First-principles data

r2SCAN+rVV10 on rescaled rev-vdW-DF2 geometries predicts that Rh_Ti defect at a depth of 4.6 Å in Si/Ti-terminated C54-TiSi₂(131) (cell edges a₀ < b₀ < c₀) (remark: the same calculation in rev-vdW-DF2 missed its lab check on pure metals) has a substitutional energy of Rh at the Ti site (μ_Rh and μ_Ti from the pure solids) of 0.41 eV.